Simulation summary

compound; symmetry; method; result
GeSeS (100) surface; I212121; HSE06, as a correction to r2SCAN+rVV10; "ionisation energy by HSE06 at the most stable face 6.71 eV; electron affinity by HSE06 3.99 eV"
Cs6OCl4; R-3c; HSE06 hybrid DFT; theoretical band gap 3.25 eV